Calculations on the (221) face of L21 Cu$_2$ZrAl with r2SCAN+rVV10 yield an E$_{vac}$ − E$_F$ of 3.81 eV.
Experiment gives the (110) surface of Ni (Fm-3m) a work function of 5.04 eV (fcc, single crystal, (110) face, photoemission). Calculations on the (110) face of cubic Ni (nickel) (#225) with r2SCAN+rVV10 yield an E$_{vac}$ − E$_F$ of 4.57 eV.